Computed values

Task: estimate the r2SCAN+rVV10 result for the etch step (*Ge)SiBr3 → *GeBr + SiBr2(g) (SiBr2 leaving) on Ge(111):H (1 H per top Ge) (in-plane cell area of 1.25 nm²).
Answer: newly formed Ge–Br bond distance in the product state 2.36 Å